DD-r2SCANH run on ordered MgS0.25Se0.5Te0.25 in #21, chemically ordered, P-4m2 finished: calculated E_gap = 3.55 eV
HSE06 run on NiTiGe in #189, 20 GPa finished: calculated E_gap = 0.00 eV
HISS run on SrMg2Zn2 in I4/mmm finished: calculated E_gap = 0.00 eV
LDA run on C28H22O2S4 in #14, 2 GPa finished: calculated E_gap = 0.92 eV